Simulation summary

1. amorphous In-Ga-Zn oxide (In:Ga:Zn = 3:1:1), H atom (neighbours Zn at 1.72 Å (which has 4 O), In at 1.89 Å (4 O); nearest O at 2.49 and 2.52 Å) at interstitial H (charge 0; as H on metal; nearest metals Zn at 1.7 Å, In at 1.9 Å, In at 3.4 Å, In at 3.5 Å and Zn at 3.6 Å): r2SCAN (remark: a learned potential made the glass; the structure isn't a minimum in HSE06; this form is never the stable one in HSE06) Fermi contact term of the ¹H hyperfine interaction 376 MHz, smallest-magnitude eigenvalue of the ¹H hyperfine matrix 374 MHz, intermediate-magnitude principal value of the ¹H hyperfine tensor 375 MHz, principal ¹H hyperfine coupling constant of greatest magnitude 380 MHz
2. low-density a-InGaZnO₄ (ρ = 4.75 g/cm³), H atom (neighbours Ga at 1.61 Å (which has 3 O), Zn at 1.74 Å (3 O); nearest O at 2.77 and 2.81 Å) at an O vacancy holding one H (charge 0; as H on metal; the missing O was bonded to 1 Ga and 3 Zn; nearest metals Ga at 1.6 Å, Zn at 1.8 Å, Zn at 2.2 Å, Zn at 3.7 Å and Zn at 3.8 Å): LAK on r2SCAN geometries (remark: not checked against measurements; a learned potential made the glass; this form is never the stable one in HSE06) Fermi contact term of the ¹H hyperfine interaction 2.4 MHz, smallest-magnitude eigenvalue of the ¹H hyperfine matrix 1.2 MHz, intermediate-magnitude principal value of the ¹H hyperfine tensor 1.7 MHz, principal ¹H hyperfine coupling constant of greatest magnitude 4.4 MHz
3. amorphous In-Zn oxide (In:Zn = 1:5), H atom (neighbours Zn at 1.84 Å (which has 4 O), In at 2.00 Å (4 O); nearest O at 2.60 and 2.72 Å) at an O vacancy holding one H (charge 0; as H on metal; the missing O was bonded to 2 In and 1 Zn; nearest metals In at 2.3 Å, Zn at 2.5 Å, Zn at 2.6 Å, In at 2.7 Å and In at 2.8 Å): HSE06 on r2SCAN geometries (remark: not checked against measurements; a learned potential made the glass; the structure isn't a minimum in HSE06; this form is never the stable one in HSE06) Fermi contact term of the ¹H hyperfine interaction 60.3 MHz, smallest-magnitude eigenvalue of the ¹H hyperfine matrix 57.2 MHz, intermediate-magnitude principal value of the ¹H hyperfine tensor 58.1 MHz, principal ¹H hyperfine coupling constant of greatest magnitude 65.7 MHz
4. amorphous In-Ga oxide (In:Ga = 1:2), H atom (neighbours Ga at 1.67 Å (which has 4 O), In at 2.04 Å (5 O); nearest O at 2.48 and 2.49 Å) at an O vacancy holding one H (charge 0; as H on metal; the missing O was bonded to 3 In and 1 Ga; nearest metals Ga at 1.8 Å, In at 2.2 Å, In at 2.4 Å, In at 2.8 Å and Ga at 3.0 Å): LAK on r2SCAN geometries (remark: not checked against measurements; a learned potential made the glass; this form is never the stable one in HSE06) Fermi contact term of the ¹H hyperfine interaction 23.5 MHz, smallest-magnitude eigenvalue of the ¹H hyperfine matrix 21.2 MHz, intermediate-magnitude principal value of the ¹H hyperfine tensor 21.7 MHz, principal ¹H hyperfine coupling constant of greatest magnitude 27.5 MHz
5. amorphous In-Ga-Zn-O (In:Ga:Zn = 3:1:2), H atom (neighbours Zn at 1.84 Å (which has 4 O), In at 2.31 Å (5 O); nearest O at 2.17 and 2.40 Å) with the most spin in its sphere at interstitial H (charge 0; as H on metal; nearest metals Zn at 1.8 Å, In at 2.3 Å, In at 2.8 Å, Zn at 3.0 Å and Ga at 3.1 Å): r2SCAN (remark: a learned potential made the glass; the structure isn't a minimum in HSE06; this form is never the stable one in HSE06) Fermi contact term of the ¹H hyperfine interaction 1025 MHz, smallest-magnitude eigenvalue of the ¹H hyperfine matrix 1021 MHz, intermediate-magnitude principal value of the ¹H hyperfine tensor 1024 MHz, principal ¹H hyperfine coupling constant of greatest magnitude 1029 MHz
6. amorphous In-Ga-O with In:Ga = 1:5, H atom (neighbours Ga at 1.63 Å (which has 3 O), In at 2.19 Å (4 O); nearest O at 2.57 and 2.79 Å) at an O vacancy holding one H (charge 0; as H on metal; the missing O was bonded to 1 In and 2 Ga; nearest metals In at 1.9 Å, Ga at 2.0 Å, Ga at 2.3 Å, Ga at 3.2 Å and Ga at 3.6 Å): HSE06 on r2SCAN geometries (remark: not checked against measurements; a learned potential made the glass; this form is never the stable one in HSE06) Fermi contact term of the ¹H hyperfine interaction 168 MHz, smallest-magnitude eigenvalue of the ¹H hyperfine matrix 160 MHz, intermediate-magnitude principal value of the ¹H hyperfine tensor 161 MHz, principal ¹H hyperfine coupling constant of greatest magnitude 184 MHz
7. amorphous In-Zn-O with In:Zn = 1:2, H atom (neighbours Zn at 1.76 Å (which has 4 O), Zn at 1.77 Å (5 O); nearest O at 2.29 and 2.39 Å) with the most spin in its sphere at an O vacancy holding two H (charge +1; as two H on metals; the missing O was bonded to 2 In and 2 Zn; nearest metals Zn at 1.9 Å, In at 2.1 Å, In at 2.3 Å, Zn at 3.0 Å and Zn at 3.4 Å): r2SCAN (remark: a learned potential made the glass; this form is never the stable one in HSE06) Fermi contact term of the ¹H hyperfine interaction 767 MHz, smallest-magnitude eigenvalue of the ¹H hyperfine matrix 765 MHz, intermediate-magnitude principal value of the ¹H hyperfine tensor 767 MHz, principal ¹H hyperfine coupling constant of greatest magnitude 769 MHz
8. amorphous In-Ga-Zn-O (In:Ga:Zn = 3:2:1), H atom (neighbours Ga at 1.91 Å (which has 4 O), In at 2.43 Å (4 O); nearest O at 2.13 and 2.41 Å) with the most spin in its sphere at interstitial H (charge 0; as H on metal; nearest metals Ga at 1.9 Å, In at 2.4 Å, In at 2.5 Å, In at 2.6 Å and Ga at 2.9 Å): r2SCAN (remark: a learned potential made the glass; this form is never the stable one in HSE06) Fermi contact term of the ¹H hyperfine interaction 1057 MHz, smallest-magnitude eigenvalue of the ¹H hyperfine matrix 1052 MHz, intermediate-magnitude principal value of the ¹H hyperfine tensor 1056 MHz, principal ¹H hyperfine coupling constant of greatest magnitude 1063 MHz
9. amorphous In-Zn oxide (In:Zn = 2:1), H atom (neighbours Zn at 1.80 Å (which has 4 O), In at 2.29 Å (5 O), In at 2.41 Å (4 O); nearest O at 2.33 and 2.47 Å) with the most spin in its sphere at an O vacancy holding two H (charge +1; as two H on metals; the missing O was bonded to 3 In and 1 Zn; nearest metals In at 2.2 Å, In at 2.2 Å, In at 2.5 Å, Zn at 2.6 Å and In at 3.3 Å): r2SCAN (remark: a learned potential made the glass; the structure isn't a minimum in HSE06; this form is never the stable one in HSE06) Fermi contact term of the ¹H hyperfine interaction 794 MHz, smallest-magnitude eigenvalue of the ¹H hyperfine matrix 792 MHz, intermediate-magnitude principal value of the ¹H hyperfine tensor 794 MHz, principal ¹H hyperfine coupling constant of greatest magnitude 796 MHz
10. amorphous Ga-Zn-O with Ga:Zn = 1:2, H that isn't a hydroxyl's at interstitial H (charge 0; with a neutral H atom or a hole on O): LAK on r2SCAN geometries (remark: not checked against measurements; a learned potential made the glass; such forms are almost never the stable ones; some sites aren't minima in HSE06; some sites ionize in HSE06) ¹H hyperfine Fermi contact term (8-site average) 683 MHz, A_iso(¹H) (min. of 8 sites) 275 MHz, maximum ¹H Fermi contact term among 8 sites 1007 MHz, ¹H isotropic HFCC std. dev. (1σ, 8 sites) 234 MHz
11. amorphous Ga-Zn-O with Ga:Zn = 2:1, H atom (neighbours Zn at 1.77 Å (which has 4 O), Ga at 1.95 Å (4 O); nearest O at 2.10 and 2.25 Å) with the most spin in its sphere at an O vacancy holding two H (charge +1; as two H on metals; the missing O was bonded to 2 Ga and 2 Zn; nearest metals Ga at 2.2 Å, Zn at 2.4 Å, Ga at 2.4 Å, Zn at 2.6 Å and Ga at 3.6 Å): r2SCAN (remark: a learned potential made the glass; this form is never the stable one in HSE06) Fermi contact term of the ¹H hyperfine interaction 862 MHz, smallest-magnitude eigenvalue of the ¹H hyperfine matrix 858 MHz, intermediate-magnitude principal value of the ¹H hyperfine tensor 861 MHz, principal ¹H hyperfine coupling constant of greatest magnitude 865 MHz
12. amorphous Ga-Zn-O with Ga:Zn = 1:1, H atom (neighbours Zn at 1.73 Å (which has 4 O), Zn at 2.00 Å (4 O); nearest O at 2.56 and 2.62 Å) with the most spin in its sphere at interstitial H (charge 0; as H on metal; nearest metals Zn at 1.7 Å, Zn at 2.0 Å, Ga at 3.0 Å, Ga at 3.1 Å and Ga at 3.1 Å): r2SCAN (remark: a learned potential made the glass; this form is never the stable one in HSE06) Fermi contact term of the ¹H hyperfine interaction 772 MHz, smallest-magnitude eigenvalue of the ¹H hyperfine matrix 770 MHz, intermediate-magnitude principal value of the ¹H hyperfine tensor 772 MHz, principal ¹H hyperfine coupling constant of greatest magnitude 773 MHz
13. amorphous In-Ga-Zn-O (In:Ga:Zn = 1:1:2), H atom (neighbours Zn at 1.72 Å (which has 4 O), In at 1.85 Å (4 O); nearest O at 2.42 and 2.56 Å) at interstitial H (charge 0; as H on metal; nearest metals Zn at 1.7 Å, In at 1.8 Å, Zn at 2.7 Å, Ga at 3.3 Å and In at 3.4 Å): LAK on r2SCAN geometries (remark: a learned potential made the glass; the structure isn't a minimum in HSE06; this form is never the stable one in HSE06) Fermi contact term of the ¹H hyperfine interaction 231 MHz, smallest-magnitude eigenvalue of the ¹H hyperfine matrix 229 MHz, intermediate-magnitude principal value of the ¹H hyperfine tensor 231 MHz, principal ¹H hyperfine coupling constant of greatest magnitude 233 MHz
14. amorphous In-Zn oxide (In:Zn = 5:1), H atom (neighbours Zn at 1.72 Å (which has 3 O), In at 2.10 Å (5 O); nearest O at 2.60 and 2.63 Å; H at 1.74 Å) with the most spin in its sphere at an O vacancy holding two H (charge +1; as two H on metals; the missing O was bonded to 4 In and 1 Zn; nearest metals Zn at 1.9 Å, In at 2.4 Å, In at 2.6 Å, In at 2.8 Å and In at 2.8 Å): r2SCAN (remark: a learned potential made the glass; the structure isn't a minimum in HSE06; this form is never the stable one in HSE06) Fermi contact term of the ¹H hyperfine interaction 612 MHz, smallest-magnitude eigenvalue of the ¹H hyperfine matrix 609 MHz, intermediate-magnitude principal value of the ¹H hyperfine tensor 611 MHz, principal ¹H hyperfine coupling constant of greatest magnitude 615 MHz
15. amorphous In-Ga-Zn-O (In:Ga:Zn = 1:3:6), H that isn't a hydroxyl's at an O vacancy holding one H (charge 0; with one electron trapped on metals): LAK on r2SCAN geometries (remark: not checked against measurements; a learned potential made the glass; such forms are almost never the stable ones; some sites may ionize in a larger cell) isotropic ¹H hyperfine coupling (mean over the 3 sites where it's bonded to 1 In and 1 Zn) 81 MHz
16. amorphous Ga₂O₃, H atom (neighbours Ga at 1.56 Å (which has 2 O); nearest O at 2.41 and 2.59 Å) at an O vacancy holding one H (charge 0; as H on metal; the missing O was bonded to 3 Ga; nearest metals Ga at 1.1 Å, Ga at 1.8 Å, Ga at 3.0 Å, Ga at 3.5 Å and Ga at 3.7 Å): LAK on r2SCAN geometries (remark: not checked against measurements; a learned potential made the glass; this form is never the stable one in HSE06) Fermi contact term of the ¹H hyperfine interaction 303 MHz, smallest-magnitude eigenvalue of the ¹H hyperfine matrix 300 MHz, intermediate-magnitude principal value of the ¹H hyperfine tensor 304 MHz, principal ¹H hyperfine coupling constant of greatest magnitude 306 MHz
17. amorphous In-Ga-Zn oxide (In:Ga:Zn = 1:3:2), H atom (neighbours Ga at 1.64 Å (which has 3 O), Ga at 1.97 Å (3 O); nearest O at 2.78 and 2.81 Å) at an O vacancy holding one H (charge 0; as H on metal; the missing O was bonded to 3 Ga; nearest metals Ga at 1.8 Å, Ga at 1.8 Å, Ga at 2.0 Å, Ga at 3.5 Å and Zn at 3.5 Å): LAK on r2SCAN geometries (remark: not checked against measurements; a learned potential made the glass; it may ionize in a larger cell; this form is never the stable one in HSE06) Fermi contact term of the ¹H hyperfine interaction 70 MHz, smallest-magnitude eigenvalue of the ¹H hyperfine matrix 57.0 MHz, intermediate-magnitude principal value of the ¹H hyperfine tensor 57.0 MHz, principal ¹H hyperfine coupling constant of greatest magnitude 97.0 MHz
18. amorphous Ga-Zn-O with Ga:Zn = 1:5, H atom (neighbours Zn at 1.68 Å (which has 3 O), Zn at 1.75 Å (3 O); nearest O at 2.90 and 2.93 Å) at an O vacancy holding one H (charge 0; as H on metal; the missing O was bonded to 1 Ga and 2 Zn; nearest metals Zn at 1.8 Å, Zn at 2.1 Å, Zn at 2.7 Å, Zn at 2.8 Å and Ga at 2.8 Å): HSE06 on r2SCAN geometries (remark: not checked against measurements; a learned potential made the glass; the structure isn't a minimum in HSE06; this form is never the stable one in HSE06) Fermi contact term of the ¹H hyperfine interaction 4.5 MHz, smallest-magnitude eigenvalue of the ¹H hyperfine matrix 3.4 MHz, intermediate-magnitude principal value of the ¹H hyperfine tensor 4.0 MHz, principal ¹H hyperfine coupling constant of greatest magnitude 6.1 MHz
19. amorphous In-Zn-O with In:Zn = 1:3, H atom (neighbours Zn at 1.63 Å (which has 3 O), Zn at 1.86 Å (3 O), In at 2.30 Å (5 O); nearest O at 2.76 and 2.89 Å; H at 1.98 Å) at an O vacancy holding two H (charge +1; as two H on metals; the missing O was bonded to 1 In and 3 Zn; nearest metals Zn at 1.9 Å, Zn at 2.1 Å, Zn at 2.2 Å, In at 2.4 Å and Zn at 3.0 Å): r2SCAN (remark: a learned potential made the glass; the structure isn't a minimum in HSE06; this form is never the stable one in HSE06) Fermi contact term of the ¹H hyperfine interaction 202 MHz, smallest-magnitude eigenvalue of the ¹H hyperfine matrix 200 MHz, intermediate-magnitude principal value of the ¹H hyperfine tensor 201 MHz, principal ¹H hyperfine coupling constant of greatest magnitude 205 MHz
20. amorphous In-Ga-Zn-O (In:Ga:Zn = 1:1:4), H atom (neighbours Zn at 1.64 Å (which has 3 O), Zn at 1.78 Å (4 O); nearest O at 2.73 and 2.73 Å) at an O vacancy holding one H (charge 0; as H on metal; the missing O was bonded to 1 Ga and 2 Zn; nearest metals Ga at 1.8 Å, Zn at 1.9 Å, Zn at 2.1 Å, Zn at 3.2 Å and Zn at 3.2 Å): LAK on r2SCAN geometries (remark: not checked against measurements; a learned potential made the glass; this form is never the stable one in HSE06) Fermi contact term of the ¹H hyperfine interaction 79.8 MHz, smallest-magnitude eigenvalue of the ¹H hyperfine matrix 76.2 MHz, intermediate-magnitude principal value of the ¹H hyperfine tensor 76.9 MHz, principal ¹H hyperfine coupling constant of greatest magnitude 86.2 MHz
21. amorphous In-Ga-Zn oxide (In:Ga:Zn = 5:1:6), H atom (neighbours Zn at 1.78 Å (which has 4 O), Zn at 1.91 Å (4 O), In at 2.09 Å (5 O), Zn at 2.15 Å (5 O); nearest O at 2.14 and 2.27 Å) with the most spin in its sphere at interstitial H (charge 0; as H on metal; nearest metals Zn at 1.8 Å, Zn at 1.9 Å, In at 2.1 Å, Zn at 2.1 Å and In at 3.2 Å): r2SCAN (remark: a learned potential made the glass; the structure isn't a minimum in HSE06; this form is never the stable one in HSE06) Fermi contact term of the ¹H hyperfine interaction 681 MHz, smallest-magnitude eigenvalue of the ¹H hyperfine matrix 677 MHz, intermediate-magnitude principal value of the ¹H hyperfine tensor 681 MHz, principal ¹H hyperfine coupling constant of greatest magnitude 684 MHz
22. amorphous In-Ga-Zn-O (In:Ga:Zn = 2:1:1), H atom (neighbours Ga at 1.74 Å (which has 4 O), In at 1.89 Å (4 O); nearest O at 2.45 and 2.48 Å; H at 2.11 Å) at an O vacancy holding two H (charge +1; as two H on metals; the missing O was bonded to 1 In, 1 Ga and 2 Zn; nearest metals In at 1.8 Å, Zn at 2.2 Å, Zn at 2.2 Å, Ga at 2.3 Å and Zn at 3.5 Å): LAK on r2SCAN geometries (remark: a learned potential made the glass; the structure isn't a minimum in HSE06; this form is never the stable one in HSE06) Fermi contact term of the ¹H hyperfine interaction 371 MHz, smallest-magnitude eigenvalue of the ¹H hyperfine matrix 368 MHz, intermediate-magnitude principal value of the ¹H hyperfine tensor 371 MHz, principal ¹H hyperfine coupling constant of greatest magnitude 374 MHz
23. amorphous In-Ga-O with In:Ga = 1:1, H atom (neighbours In at 1.77 Å (which has 4 O), In at 1.91 Å (5 O); nearest O at 2.34 and 2.67 Å) at an O vacancy holding one H (charge 0; as H on metal; the missing O was bonded to 3 In and 1 Ga; nearest metals In at 1.6 Å, Ga at 2.2 Å, In at 2.3 Å, In at 3.3 Å and Ga at 3.6 Å): LAK on r2SCAN geometries (remark: not checked against measurements; a learned potential made the glass; this form is never the stable one in HSE06) Fermi contact term of the ¹H hyperfine interaction 12.9 MHz, smallest-magnitude eigenvalue of the ¹H hyperfine matrix 11.5 MHz, intermediate-magnitude principal value of the ¹H hyperfine tensor 12.0 MHz, principal ¹H hyperfine coupling constant of greatest magnitude 15.2 MHz
24. amorphous In-Ga-Zn oxide (In:Ga:Zn = 1:2:1), H atom (neighbours Zn at 1.78 Å (which has 4 O), Ga at 2.19 Å (5 O); nearest O at 2.11 and 2.59 Å) with the most spin in its sphere at interstitial H (charge 0; as H on metal; nearest metals Zn at 1.8 Å, Ga at 2.2 Å, In at 3.2 Å, In at 3.3 Å and Ga at 3.3 Å): LAK on r2SCAN geometries (remark: a learned potential made the glass; the structure isn't a minimum in HSE06; this form is never the stable one in HSE06) Fermi contact term of the ¹H hyperfine interaction 975 MHz, smallest-magnitude eigenvalue of the ¹H hyperfine matrix 972 MHz, intermediate-magnitude principal value of the ¹H hyperfine tensor 976 MHz, principal ¹H hyperfine coupling constant of greatest magnitude 978 MHz